Computed values

Calculations on Li$_{2}$VSbO$_{6}$ [R3] with r2SCAN+rVV10 yield an E$_{form}$ of -2.16 eV atom⁻¹.